polar orthorhombic (Pca21) Hf0.5Zr0.5O2, polar-phase (111) in-plane lattice, ε∥ = +1%, this phase in its lowest-energy epitaxial orientation, single quasirandom Hf16Zr16O64 supercell; r²SCAN+rVV10; Hf effective coordination number: 6.8; average length of bonds to Hf: 2.139 Å; Zr effective coordination number: 6.7; average length of bonds to Zr: 2.151 Å; O effective coordination number: 3.4; average length of bonds to O: 2.144 Å